Relaxed structures from a DFT study of the etch step (*Si)2(*SiH)Si(NH2) + HF(g) + HF(g) → (*Si)(*SiH)SiF(NH2) + *SiH + HF(g) (HF breaking the Si-Si back bond, with a second HF as the proton's relay) on Si(100)-(2×1), with one NH2 and one H on each dimer, and every NH2 on the same side of the row

They can include metastable forms, forms that only their symmetry keeps from distorting, and reference structures, such as a clean host or a free molecule. Many lattices were held, and may come from another functional. Learned potentials proposed many of the starting structures, and made any amorphous part.

A slab (2 F, 30 H, 4 N and 56 Si atoms), relaxed in r2SCAN+rVV10 with the first 32 atoms held:
92
Lattice="10.8715 0 0 0 10.8715 0 0 0 27.5" pbc="T T F"
H 0.806 0.806 6.005
H 6.239 0.804 6
H 1.912 1.912 6.005
H 7.35 1.914 6
H 3.524 3.524 6.005
H 8.957 3.522 6
H 4.63 4.63 6.005
H 10.068 4.632 6
H 0.804 6.239 6
H 6.242 6.242 6.005
H 7.348 7.348 6.005
H 1.914 7.35 6
H 3.522 8.957 6
H 8.959 8.959 6.005
H 4.632 10.068 6
H 10.066 10.066 6.005
Si 0 0 6.928
Si 5.436 0 6.928
Si 2.718 2.718 6.928
Si 8.154 2.718 6.928
Si 0 5.436 6.928
Si 5.436 5.436 6.928
Si 2.718 8.154 6.928
Si 8.154 8.154 6.928
Si 4.077 1.359 8.287
Si 9.513 1.359 8.287
Si 1.359 4.077 8.287
Si 6.795 4.077 8.287
Si 4.077 6.795 8.287
Si 9.513 6.795 8.287
Si 1.359 9.513 8.287
Si 6.795 9.513 8.287
Si 8.133 0.021 9.641
Si 5.46 2.699 9.64
Si 10.847 2.742 9.645
Si 8.174 5.41 9.64
Si 2.695 5.46 9.641
Si 0.027 8.131 9.641
Si 5.411 8.178 9.644
Si 2.735 10.849 9.64
Si 1.352 1.353 10.918
Si 4.077 4.08 10.915
Si 6.794 6.792 10.914
Si 9.523 9.517 10.914
Si 6.799 1.363 11.073
Si 9.508 4.079 11.082
Si 1.362 6.794 11.08
Si 4.067 9.514 11.079
Si 2.725 2.706 12.22
Si 5.433 5.439 12.24
Si 8.184 8.131 12.216
Si 10.869 0.001 12.252
Si 5.432 0.007 12.462
Si 8.161 2.706 12.484
Si 0.006 5.432 12.476
Si 2.712 8.157 12.489
Si 4.001 1.428 13.723
Si 1.431 3.984 13.693
Si 6.72 4.141 13.716
Si 4.151 6.735 13.74
Si 9.466 6.865 13.734
Si 6.886 9.442 13.659
Si 1.282 9.583 13.741
Si 9.592 1.292 13.754
Si 2.216 0.497 14.943
Si 4.916 3.235 14.935
Si 3.193 4.94 14.924
Si 7.671 5.925 14.913
Si 6 7.651 14.894
Si 8.638 10.349 14.944
Si 0.538 2.223 14.98
Si 10.36 8.663 14.959
H 2.597 0.145 16.343
H 5.283 2.87 16.342
F 0.08 5.566 16.251
H 7.984 5.589 16.337
H 1.092 5.56 16.375
H 10.706 8.337 16.373
N 2.574 5.461 16.511
N 0.312 2.739 16.615
N 5.655 8.199 16.572
N 8.06 10.606 16.588
H 7.516 0.578 16.738
H 4.181 8.32 16.715
H 10.787 3.664 16.753
H 2.874 6.399 16.794
F 3.168 8.235 16.771
H 6.203 9.034 16.792
H 10.858 2.078 17.306
H 2.71 4.8 17.269
H 5.907 7.499 17.265
H 8.757 10.539 17.32

A slab (2 F, 30 H, 4 N and 56 Si atoms), relaxed in r2SCAN+rVV10 with the first 32 atoms held:
92
Lattice="10.8715 0 0 0 10.8715 0 0 0 27.5" pbc="T T F"
H 0.806 0.806 6.005
H 6.239 0.804 6
H 1.912 1.912 6.005
H 7.35 1.914 6
H 3.524 3.524 6.005
H 8.957 3.522 6
H 4.63 4.63 6.005
H 10.068 4.632 6
H 0.804 6.239 6
H 6.242 6.242 6.005
H 7.348 7.348 6.005
H 1.914 7.35 6
H 3.522 8.957 6
H 8.959 8.959 6.005
H 4.632 10.068 6
H 10.066 10.066 6.005
Si 0 0 6.928
Si 5.436 0 6.928
Si 2.718 2.718 6.928
Si 8.154 2.718 6.928
Si 0 5.436 6.928
Si 5.436 5.436 6.928
Si 2.718 8.154 6.928
Si 8.154 8.154 6.928
Si 4.077 1.359 8.287
Si 9.513 1.359 8.287
Si 1.359 4.077 8.287
Si 6.795 4.077 8.287
Si 4.077 6.795 8.287
Si 9.513 6.795 8.287
Si 1.359 9.513 8.287
Si 6.795 9.513 8.287
Si 8.136 0.02 9.646
Si 5.467 2.689 9.639
Si 10.849 2.738 9.642
Si 8.175 5.414 9.638
Si 2.694 5.462 9.639
Si 0.016 8.14 9.647
Si 5.408 8.179 9.641
Si 2.738 10.848 9.64
Si 1.348 1.345 10.918
Si 4.083 4.076 10.899
Si 6.797 6.8 10.909
Si 9.514 9.52 10.939
Si 6.802 1.355 11.084
Si 9.507 4.073 11.073
Si 1.361 6.806 11.074
Si 4.071 9.514 11.079
Si 2.731 2.704 12.203
Si 5.447 5.427 12.217
Si 8.144 8.152 12.24
Si 0.015 10.863 12.273
Si 8.173 2.704 12.486
Si 10.863 5.447 12.454
Si 2.709 8.165 12.487
Si 5.443 10.859 12.475
Si 4.002 1.418 13.701
Si 1.416 3.989 13.663
Si 6.737 4.148 13.708
Si 4.167 6.734 13.689
Si 9.446 6.874 13.715
Si 6.849 9.421 13.74
Si 9.6 1.286 13.761
Si 1.287 9.569 13.779
Si 3.243 4.901 14.814
Si 4.942 3.206 14.903
Si 7.662 5.938 14.924
Si 2.237 0.503 14.955
Si 0.553 2.228 14.968
Si 5.922 7.611 14.99
Si 10.336 8.662 14.959
Si 8.619 10.375 14.962
H 5.251 2.892 16.333
H 8.042 5.545 16.319
H 2.644 0.194 16.355
F 2.475 7.841 16.39
H 10.625 8.254 16.361
N 2.725 5.396 16.525
H 2.507 6.514 16.517
N 8.048 10.866 16.526
N 0.344 2.798 16.618
N 5.338 7.809 16.598
H 4.366 8.09 16.722
H 10.367 3.321 16.807
H 1.929 4.835 16.84
H 7.23 10.411 16.905
H 3.48 5.27 17.197
H 8.714 0.193 17.261
H 0.456 2.094 17.339
H 1.847 8.769 17.335
H 5.936 8.092 17.36
F 1.452 9.398 17.962

A slab (1 F, 29 H, 4 N and 56 Si atoms), relaxed in r2SCAN+rVV10 with the first 32 atoms held:
90
Lattice="10.8715 0 0 0 10.8715 0 0 0 27.5" pbc="T T F"
H 0.806 0.806 6.005
H 6.239 0.804 6
H 1.912 1.912 6.005
H 7.35 1.914 6
H 3.524 3.524 6.005
H 8.957 3.522 6
H 4.63 4.63 6.005
H 10.068 4.632 6
H 0.804 6.239 6
H 6.242 6.242 6.005
H 7.348 7.348 6.005
H 1.914 7.35 6
H 3.522 8.957 6
H 8.959 8.959 6.005
H 4.632 10.068 6
H 10.066 10.066 6.005
Si 0 0 6.928
Si 5.436 0 6.928
Si 2.718 2.718 6.928
Si 8.154 2.718 6.928
Si 0 5.436 6.928
Si 5.436 5.436 6.928
Si 2.718 8.154 6.928
Si 8.154 8.154 6.928
Si 4.077 1.359 8.287
Si 9.513 1.359 8.287
Si 1.359 4.077 8.287
Si 6.795 4.077 8.287
Si 4.077 6.795 8.287
Si 9.513 6.795 8.287
Si 1.359 9.513 8.287
Si 6.795 9.513 8.287
Si 2.728 0.014 9.63
Si 8.125 0.023 9.639
Si 5.44 2.698 9.645
Si 2.691 5.453 9.647
Si 0.023 8.11 9.638
Si 5.419 8.171 9.632
Si 10.856 2.744 9.654
Si 8.202 5.405 9.651
Si 4.047 4.061 10.939
Si 6.804 6.781 10.904
Si 9.504 9.491 10.89
Si 1.369 1.388 10.954
Si 4.083 9.554 11.012
Si 6.782 1.365 11.07
Si 9.558 4.086 11.119
Si 1.36 6.782 11.093
Si 5.433 5.424 12.205
Si 8.161 8.13 12.226
Si 10.865 10.844 12.189
Si 2.719 2.731 12.34
Si 2.718 8.229 12.378
Si 8.14 2.728 12.453
Si 5.435 10.849 12.458
Si 0.068 5.419 12.587
Si 9.531 1.227 13.63
Si 4.182 6.848 13.561
Si 4.005 1.362 13.75
Si 6.707 4.152 13.711
Si 9.43 6.854 13.74
Si 6.863 9.415 13.704
Si 1.273 9.575 13.687
Si 1.456 3.944 13.951
H 3.202 5.948 14.219
Si 2.158 0.469 14.948
Si 0.369 2.107 14.941
Si 7.61 5.947 14.937
Si 10.355 8.66 14.922
Si 8.645 10.36 14.928
Si 5.079 3.043 14.994
Si 5.908 7.666 14.952
Si 3.113 4.153 15.736
H 5.694 2.475 16.243
H 2.506 0.029 16.333
H 7.973 5.563 16.338
H 10.738 8.314 16.326
F 3.405 5.591 16.435
N 8.352 0.036 16.566
H 7.679 0.793 16.648
N 10.678 2.47 16.568
N 5.544 8.167 16.576
H 10.196 3.357 16.666
H 5.124 9.083 16.674
H 10.082 1.737 16.951
N 2.617 3.1 16.977
H 5.012 7.503 17.13
H 1.645 2.866 17.184
H 8.09 10.181 17.224
H 3.27 2.777 17.676

A slab (1 F, 29 H, 4 N and 56 Si atoms), relaxed in r2SCAN+rVV10 with the first 32 atoms held:
90
Lattice="10.8715 0 0 0 10.8715 0 0 0 27.5" pbc="T T F"
H 0.806 0.806 6.005
H 6.239 0.804 6
H 1.912 1.912 6.005
H 7.35 1.914 6
H 3.524 3.524 6.005
H 8.957 3.522 6
H 4.63 4.63 6.005
H 10.068 4.632 6
H 0.804 6.239 6
H 6.242 6.242 6.005
H 7.348 7.348 6.005
H 1.914 7.35 6
H 3.522 8.957 6
H 8.959 8.959 6.005
H 4.632 10.068 6
H 10.066 10.066 6.005
Si 0 0 6.928
Si 5.436 0 6.928
Si 2.718 2.718 6.928
Si 8.154 2.718 6.928
Si 0 5.436 6.928
Si 5.436 5.436 6.928
Si 2.718 8.154 6.928
Si 8.154 8.154 6.928
Si 4.077 1.359 8.287
Si 9.513 1.359 8.287
Si 1.359 4.077 8.287
Si 6.795 4.077 8.287
Si 4.077 6.795 8.287
Si 9.513 6.795 8.287
Si 1.359 9.513 8.287
Si 6.795 9.513 8.287
Si 2.728 0.011 9.632
Si 8.127 0.023 9.638
Si 5.442 2.698 9.644
Si 8.201 5.405 9.649
Si 2.691 5.454 9.646
Si 0.023 8.113 9.638
Si 5.419 8.171 9.633
Si 10.855 2.744 9.654
Si 4.049 4.064 10.935
Si 6.806 6.782 10.902
Si 9.506 9.493 10.893
Si 1.369 1.386 10.953
Si 4.08 9.548 11.018
Si 6.787 1.366 11.068
Si 9.553 4.087 11.118
Si 1.357 6.781 11.091
Si 5.435 5.424 12.204
Si 8.164 8.128 12.226
Si 10.865 10.846 12.195
Si 2.719 2.734 12.331
Si 2.716 8.217 12.388
Si 8.14 2.728 12.46
Si 5.442 10.848 12.451
Si 0.059 5.424 12.58
Si 9.532 1.228 13.64
Si 4.186 6.838 13.572
Si 4.013 1.364 13.733
Si 6.704 4.154 13.713
Si 9.427 6.854 13.746
Si 6.863 9.412 13.697
Si 1.264 9.564 13.691
Si 1.442 3.942 13.929
H 3.224 5.915 14.235
Si 2.161 0.475 14.911
Si 7.612 5.941 14.947
Si 10.344 8.662 14.935
Si 8.632 10.363 14.932
Si 0.35 2.131 14.956
Si 5.063 3.051 14.99
Si 5.918 7.664 14.952
Si 3.077 4.167 15.726
H 5.672 2.492 16.245
H 2.529 0.076 16.313
H 7.966 5.566 16.349
H 10.733 8.317 16.337
N 10.513 2.502 16.484
F 3.345 5.583 16.469
N 8.302 0.045 16.559
H 7.644 0.815 16.623
N 5.564 8.175 16.577
H 5.115 9.078 16.671
H 9.909 1.791 16.884
H 2.466 2.279 17.081
N 2.519 3.289 17.116
H 0.226 2.952 17.178
H 5.067 7.503 17.151
H 8.013 10.195 17.212
H 2.945 3.578 17.989

A slab (1 F, 29 H, 4 N and 56 Si atoms), relaxed in r2SCAN+rVV10 with the first 32 atoms held:
90
Lattice="10.8715 0 0 0 10.8715 0 0 0 27.5" pbc="T T F"
H 0.806 0.806 6.005
H 6.239 0.804 6
H 1.912 1.912 6.005
H 7.35 1.914 6
H 3.524 3.524 6.005
H 8.957 3.522 6
H 4.63 4.63 6.005
H 10.068 4.632 6
H 0.804 6.239 6
H 6.242 6.242 6.005
H 7.348 7.348 6.005
H 1.914 7.35 6
H 3.522 8.957 6
H 8.959 8.959 6.005
H 4.632 10.068 6
H 10.066 10.066 6.005
Si 0 0 6.928
Si 5.436 0 6.928
Si 2.718 2.718 6.928
Si 8.154 2.718 6.928
Si 0 5.436 6.928
Si 5.436 5.436 6.928
Si 2.718 8.154 6.928
Si 8.154 8.154 6.928
Si 4.077 1.359 8.287
Si 9.513 1.359 8.287
Si 1.359 4.077 8.287
Si 6.795 4.077 8.287
Si 4.077 6.795 8.287
Si 9.513 6.795 8.287
Si 1.359 9.513 8.287
Si 6.795 9.513 8.287
Si 8.13 0.028 9.64
Si 5.456 2.711 9.644
Si 10.854 2.734 9.632
Si 8.143 5.426 9.633
Si 2.699 5.462 9.645
Si 0.04 8.129 9.638
Si 2.75 10.826 9.649
Si 5.411 8.171 9.652
Si 1.369 1.347 10.903
Si 4.088 4.101 10.934
Si 9.531 9.518 10.894
Si 9.477 4.071 11.019
Si 6.767 6.787 10.952
Si 6.788 1.37 11.073
Si 1.373 6.796 11.09
Si 4.072 9.475 11.115
Si 2.727 2.717 12.204
Si 8.177 8.16 12.199
Si 0.026 10.857 12.225
Si 5.419 5.434 12.323
Si 10.81 5.431 12.387
Si 5.429 0.014 12.465
Si 8.174 2.719 12.461
Si 2.74 8.096 12.569
Si 1.318 3.966 13.578
Si 9.615 1.29 13.694
Si 4.003 1.457 13.716
Si 6.781 4.149 13.743
Si 9.469 6.888 13.686
Si 6.938 9.503 13.651
Si 1.307 9.59 13.736
Si 4.221 6.719 13.912
H 2.245 4.924 14.24
Si 2.213 0.537 14.94
Si 7.688 5.999 14.919
Si 10.371 8.678 14.918
Si 8.674 10.411 14.94
Si 0.488 2.23 14.954
Si 5.095 3.099 15.004
Si 6.044 7.799 14.954
Si 3.99 5.098 15.715
H 2.591 0.176 16.342
H 5.644 2.496 16.259
H 8.086 5.63 16.32
H 10.722 8.283 16.317
N 8.147 0.055 16.508
F 2.573 4.884 16.473
N 5.796 8.468 16.543
N 10.823 2.565 16.578
H 5.465 9.426 16.561
H 9.973 3.113 16.65
H 8.817 0.588 17.051
N 4.898 5.649 17.095
H 5.908 5.584 17.079
H 7.699 10.222 17.085
H 0.647 2.973 17.193
H 5.248 7.888 17.171
H 4.555 5.29 17.979

A slab (1 F, 29 H, 4 N and 56 Si atoms), relaxed in r2SCAN+rVV10 with the first 32 atoms held:
90
Lattice="10.8715 0 0 0 10.8715 0 0 0 27.5" pbc="T T F"
H 0.806 0.806 6.005
H 6.239 0.804 6
H 1.912 1.912 6.005
H 7.35 1.914 6
H 3.524 3.524 6.005
H 8.957 3.522 6
H 4.63 4.63 6.005
H 10.068 4.632 6
H 0.804 6.239 6
H 6.242 6.242 6.005
H 7.348 7.348 6.005
H 1.914 7.35 6
H 3.522 8.957 6
H 8.959 8.959 6.005
H 4.632 10.068 6
H 10.066 10.066 6.005
Si 0 0 6.928
Si 5.436 0 6.928
Si 2.718 2.718 6.928
Si 8.154 2.718 6.928
Si 0 5.436 6.928
Si 5.436 5.436 6.928
Si 2.718 8.154 6.928
Si 8.154 8.154 6.928
Si 4.077 1.359 8.287
Si 9.513 1.359 8.287
Si 1.359 4.077 8.287
Si 6.795 4.077 8.287
Si 4.077 6.795 8.287
Si 9.513 6.795 8.287
Si 1.359 9.513 8.287
Si 6.795 9.513 8.287
Si 2.729 0.013 9.631
Si 8.124 0.023 9.64
Si 5.44 2.696 9.643
Si 2.691 5.453 9.646
Si 0.021 8.112 9.638
Si 5.42 8.172 9.632
Si 10.857 2.743 9.653
Si 8.203 5.406 9.651
Si 4.047 4.059 10.936
Si 6.807 6.784 10.904
Si 9.501 9.49 10.893
Si 1.369 1.386 10.953
Si 4.086 9.556 11.015
Si 6.78 1.364 11.07
Si 9.556 4.085 11.119
Si 1.359 6.783 11.09
Si 5.44 5.416 12.199
Si 8.159 8.133 12.235
Si 10.865 10.843 12.188
Si 2.72 2.729 12.337
Si 2.715 8.232 12.374
Si 8.138 2.725 12.453
Si 5.435 10.852 12.465
Si 0.067 5.419 12.581
Si 4.175 6.834 13.541
Si 9.528 1.224 13.628
Si 6.711 4.152 13.714
Si 9.43 6.849 13.741
Si 6.855 9.413 13.717
Si 1.277 9.58 13.689
Si 4.002 1.363 13.755
Si 1.452 3.941 13.942
H 3.202 5.935 14.209
Si 0.366 2.109 14.934
Si 7.602 5.957 14.935
Si 5.862 7.666 14.939
Si 10.363 8.654 14.916
Si 8.653 10.35 14.93
Si 2.157 0.472 14.956
Si 5.077 3.049 14.994
Si 3.104 4.152 15.73
H 5.689 2.481 16.246
H 2.497 0.034 16.341
H 7.966 5.57 16.337
H 10.739 8.316 16.325
F 3.36 5.599 16.427
N 5.225 8.179 16.459
N 8.394 0.005 16.583
N 10.665 2.49 16.555
H 10.193 3.385 16.634
H 7.609 0.627 16.744
H 10.041 1.771 16.92
H 4.602 7.549 16.947
N 2.617 3.092 16.97
H 5.797 8.706 17.102
H 1.648 2.866 17.189
H 8.412 10.164 17.302
H 3.284 2.686 17.61

A slab (1 F, 29 H, 4 N and 56 Si atoms), relaxed in r2SCAN+rVV10 with the first 32 atoms held:
90
Lattice="10.8715 0 0 0 10.8715 0 0 0 27.5" pbc="T T F"
H 0.806 0.806 6.005
H 6.239 0.804 6
H 1.912 1.912 6.005
H 7.35 1.914 6
H 3.524 3.524 6.005
H 8.957 3.522 6
H 4.63 4.63 6.005
H 10.068 4.632 6
H 0.804 6.239 6
H 6.242 6.242 6.005
H 7.348 7.348 6.005
H 1.914 7.35 6
H 3.522 8.957 6
H 8.959 8.959 6.005
H 4.632 10.068 6
H 10.066 10.066 6.005
Si 0 0 6.928
Si 5.436 0 6.928
Si 2.718 2.718 6.928
Si 8.154 2.718 6.928
Si 0 5.436 6.928
Si 5.436 5.436 6.928
Si 2.718 8.154 6.928
Si 8.154 8.154 6.928
Si 4.077 1.359 8.287
Si 9.513 1.359 8.287
Si 1.359 4.077 8.287
Si 6.795 4.077 8.287
Si 4.077 6.795 8.287
Si 9.513 6.795 8.287
Si 1.359 9.513 8.287
Si 6.795 9.513 8.287
Si 2.73 0.003 9.635
Si 8.128 0.024 9.639
Si 5.444 2.698 9.645
Si 8.197 5.405 9.643
Si 2.692 5.454 9.643
Si 0.023 8.118 9.639
Si 5.417 8.175 9.635
Si 10.854 2.742 9.653
Si 1.368 1.379 10.946
Si 4.051 4.065 10.933
Si 6.811 6.789 10.897
Si 9.509 9.501 10.899
Si 4.079 9.542 11.037
Si 6.788 1.365 11.072
Si 9.537 4.082 11.108
Si 1.354 6.778 11.084
Si 5.453 5.42 12.195
Si 8.164 8.136 12.225
Si 10.868 10.852 12.208
Si 2.716 2.728 12.314
Si 2.707 8.2 12.405
Si 8.141 2.724 12.471
Si 5.438 10.86 12.463
Si 0.039 5.421 12.551
Si 4.224 6.839 13.571
Si 9.545 1.239 13.667
Si 4.014 1.388 13.744
Si 6.705 4.158 13.723
Si 9.434 6.86 13.737
Si 6.87 9.425 13.698
Si 1.278 9.576 13.703
Si 1.408 3.939 13.87
H 3.322 5.858 14.272
Si 2.185 0.479 14.931
Si 7.629 5.943 14.945
Si 10.353 8.664 14.932
Si 8.64 10.366 14.942
Si 0.39 2.121 14.972
Si 5.019 3.116 14.991
Si 5.947 7.672 14.96
Si 3.032 4.323 15.614
H 2.554 0.063 16.321
H 5.586 2.602 16.282
H 7.988 5.569 16.346
H 2.961 6.642 16.29
H 10.739 8.303 16.332
N 10.609 2.483 16.532
N 8.31 0.043 16.569
H 7.662 0.821 16.637
N 3.096 5.708 16.644
N 5.594 8.174 16.585
H 5.12 9.061 16.706
F 2.556 3.24 16.759
H 9.967 1.786 16.898
H 0.389 2.779 17.246
H 5.179 7.477 17.193
H 8.017 10.197 17.223
H 2.65 5.588 17.545

A slab (2 F, 30 H, 4 N and 56 Si atoms), relaxed in r2SCAN+rVV10 with the first 32 atoms held:
92
Lattice="10.8715 0 0 0 10.8715 0 0 0 25" pbc="T T F"
H 0.806 0.806 6.005
H 6.239 0.804 6
H 1.912 1.912 6.005
H 7.35 1.914 6
H 3.524 3.524 6.005
H 8.957 3.522 6
H 4.63 4.63 6.005
H 10.068 4.632 6
H 0.804 6.239 6
H 6.242 6.242 6.005
H 7.348 7.348 6.005
H 1.914 7.35 6
H 3.522 8.957 6
H 8.959 8.959 6.005
H 4.632 10.068 6
H 10.066 10.066 6.005
Si 0 0 6.928
Si 5.436 0 6.928
Si 2.718 2.718 6.928
Si 8.154 2.718 6.928
Si 0 5.436 6.928
Si 5.436 5.436 6.928
Si 2.718 8.154 6.928
Si 8.154 8.154 6.928
Si 4.077 1.359 8.287
Si 9.513 1.359 8.287
Si 1.359 4.077 8.287
Si 6.795 4.077 8.287
Si 4.077 6.795 8.287
Si 9.513 6.795 8.287
Si 1.359 9.513 8.287
Si 6.795 9.513 8.287
Si 8.129 0.023 9.639
Si 5.453 2.696 9.643
Si 10.849 2.743 9.644
Si 8.18 5.414 9.642
Si 2.695 5.456 9.642
Si 0.021 8.129 9.64
Si 5.415 8.176 9.642
Si 2.741 10.853 9.643
Si 1.364 1.367 10.922
Si 4.071 4.074 10.924
Si 6.8 6.797 10.916
Si 9.506 9.508 10.91
Si 6.794 1.361 11.075
Si 9.517 4.081 11.084
Si 1.354 6.788 11.077
Si 4.078 9.513 11.076
Si 5.446 5.43 12.225
Si 8.157 8.152 12.241
Si 0.001 10.863 12.215
Si 2.713 2.724 12.26
Si 8.155 2.717 12.472
Si 0.009 5.429 12.493
Si 2.727 8.136 12.462
Si 5.448 10.864 12.475
Si 9.592 1.28 13.698
Si 4.028 1.431 13.725
Si 6.73 4.151 13.721
Si 4.173 6.726 13.706
Si 9.439 6.861 13.729
Si 6.883 9.446 13.733
Si 1.282 9.561 13.69
Si 1.445 4.019 13.77
Si 2.177 0.522 14.848
Si 4.938 3.232 14.942
Si 7.642 5.942 14.945
Si 10.365 8.661 14.933
Si 0.454 2.24 14.964
Si 3.26 4.97 14.985
Si 5.948 7.668 14.965
Si 8.679 10.389 14.967
H 2.508 0.03 16.252
H 5.322 2.853 16.338
H 8.011 5.566 16.342
H 10.762 8.3 16.331
N 10.754 2.642 16.538
N 8.404 0.036 16.611
N 3.04 5.515 16.618
N 5.618 8.148 16.603
H 7.762 0.811 16.735
H 2.445 6.325 16.749
H 5.221 9.067 16.751
H 10.156 1.957 16.988
H 3.174 0.743 17.244
H 0.51 3.068 17.21
H 5.129 7.47 17.177
H 2.831 4.823 17.33
H 8.165 10.178 17.274
F 3.588 1.147 18.008
H 2.785 2.483 18.375
F 2.268 3.267 18.492

A slab (2 F, 30 H, 4 N and 56 Si atoms), relaxed in r2SCAN+rVV10 with the first 32 atoms held:
92
Lattice="10.8715 0 0 0 10.8715 0 0 0 25" pbc="T T F"
H 0.806 0.806 6.005
H 6.239 0.804 6
H 1.912 1.912 6.005
H 7.35 1.914 6
H 3.524 3.524 6.005
H 8.957 3.522 6
H 4.63 4.63 6.005
H 10.068 4.632 6
H 0.804 6.239 6
H 6.242 6.242 6.005
H 7.348 7.348 6.005
H 1.914 7.35 6
H 3.522 8.957 6
H 8.959 8.959 6.005
H 4.632 10.068 6
H 10.066 10.066 6.005
Si 0 0 6.928
Si 5.436 0 6.928
Si 2.718 2.718 6.928
Si 8.154 2.718 6.928
Si 0 5.436 6.928
Si 5.436 5.436 6.928
Si 2.718 8.154 6.928
Si 8.154 8.154 6.928
Si 4.077 1.359 8.287
Si 9.513 1.359 8.287
Si 1.359 4.077 8.287
Si 6.795 4.077 8.287
Si 4.077 6.795 8.287
Si 9.513 6.795 8.287
Si 1.359 9.513 8.287
Si 6.795 9.513 8.287
Si 8.13 0.029 9.639
Si 5.45 2.715 9.646
Si 10.854 2.735 9.633
Si 8.144 5.427 9.632
Si 2.7 5.462 9.647
Si 0.042 8.126 9.638
Si 2.751 10.825 9.649
Si 5.412 8.17 9.652
Si 1.373 1.349 10.901
Si 4.082 4.102 10.946
Si 9.531 9.515 10.887
Si 9.476 4.074 11.02
Si 6.772 6.791 10.953
Si 6.788 1.376 11.068
Si 1.369 6.789 11.094
Si 4.073 9.473 11.116
Si 2.716 2.717 12.219
Si 8.179 8.169 12.201
Si 0.027 10.854 12.213
Si 5.432 5.431 12.327
Si 10.8 5.434 12.398
Si 5.434 0.017 12.457
Si 8.171 2.724 12.457
Si 2.735 8.092 12.57
Si 1.301 3.964 13.597
Si 9.624 1.296 13.673
Si 3.995 1.439 13.713
Si 9.448 6.883 13.696
Si 6.943 9.519 13.651
Si 1.31 9.597 13.733
Si 6.791 4.155 13.758
Si 4.228 6.719 13.912
H 2.231 4.93 14.234
Si 2.203 0.541 14.94
Si 6.046 7.799 14.928
Si 10.38 8.671 14.916
Si 8.712 10.408 14.934
Si 0.462 2.242 14.973
Si 5.096 3.075 14.989
Si 7.682 6.006 14.961
Si 4.045 5.086 15.695
H 2.598 0.158 16.333
H 5.649 2.48 16.253
H 8.113 5.663 16.347
H 10.717 8.303 16.326
F 2.571 4.973 16.434
N 10.688 2.67 16.512
N 5.593 8.352 16.542
H 4.682 8.796 16.596
N 8.394 10.861 16.586
H 7.629 0.607 16.819
H 10.008 2.015 16.883
N 5.11 5.514 16.95
H 6.267 8.978 16.97
H 0.449 2.971 17.246
H 5.312 6.477 17.215
H 8.607 10.228 17.343
H 5.603 4.824 17.496
H 2.3 4.132 17.821
F 2.049 3.499 18.468

A slab (2 F, 30 H, 4 N and 56 Si atoms), relaxed in r2SCAN+rVV10 with the first 32 atoms held:
92
Lattice="10.8715 0 0 0 10.8715 0 0 0 25" pbc="T T F"
H 0.806 0.806 6.005
H 6.239 0.804 6
H 1.912 1.912 6.005
H 7.35 1.914 6
H 3.524 3.524 6.005
H 8.957 3.522 6
H 4.63 4.63 6.005
H 10.068 4.632 6
H 0.804 6.239 6
H 6.242 6.242 6.005
H 7.348 7.348 6.005
H 1.914 7.35 6
H 3.522 8.957 6
H 8.959 8.959 6.005
H 4.632 10.068 6
H 10.066 10.066 6.005
Si 0 0 6.928
Si 5.436 0 6.928
Si 2.718 2.718 6.928
Si 8.154 2.718 6.928
Si 0 5.436 6.928
Si 5.436 5.436 6.928
Si 2.718 8.154 6.928
Si 8.154 8.154 6.928
Si 4.077 1.359 8.287
Si 9.513 1.359 8.287
Si 1.359 4.077 8.287
Si 6.795 4.077 8.287
Si 4.077 6.795 8.287
Si 9.513 6.795 8.287
Si 1.359 9.513 8.287
Si 6.795 9.513 8.287
Si 8.131 0.029 9.64
Si 5.455 2.711 9.643
Si 10.853 2.735 9.634
Si 8.145 5.427 9.632
Si 2.699 5.462 9.646
Si 0.038 8.131 9.639
Si 2.751 10.824 9.65
Si 5.41 8.171 9.653
Si 1.369 1.344 10.902
Si 4.088 4.1 10.934
Si 6.775 6.792 10.949
Si 9.53 9.52 10.896
Si 9.475 4.074 11.023
Si 6.788 1.373 11.07
Si 1.371 6.795 11.09
Si 4.071 9.473 11.12
Si 2.727 2.713 12.204
Si 8.174 8.17 12.204
Si 0.03 10.852 12.229
Si 5.436 5.428 12.314
Si 10.8 5.443 12.391
Si 5.435 0.013 12.461
Si 8.17 2.721 12.462
Si 2.732 8.091 12.575
Si 1.315 3.972 13.567
Si 9.624 1.302 13.688
Si 3.987 1.431 13.71
Si 9.444 6.883 13.694
Si 6.941 9.519 13.662
Si 6.786 4.154 13.756
Si 1.305 9.585 13.751
Si 4.235 6.714 13.893
H 2.241 4.915 14.241
Si 2.195 0.537 14.945
Si 0.483 2.265 14.948
Si 6.027 7.805 14.934
Si 10.368 8.664 14.929
Si 8.713 10.411 14.939
Si 5.083 3.069 14.983
Si 7.672 6.01 14.952
Si 4.059 5.095 15.689
H 5.641 2.478 16.248
H 2.585 0.181 16.344
H 8.11 5.66 16.337
H 10.681 8.29 16.341
F 2.577 5.13 16.436
N 10.785 2.821 16.481
N 5.547 8.36 16.526
N 8.421 0.007 16.594
H 4.55 8.462 16.688
H 7.724 0.714 16.793
H 2.349 6.794 16.787
F 2.508 7.72 16.799
H 6.033 9.178 16.873
H 0.51 3.423 17.033
N 5.131 5.479 16.961
H 10.294 2.154 17.063
H 5.372 6.429 17.236
H 5.759 4.788 17.339
H 8.43 10.17 17.314
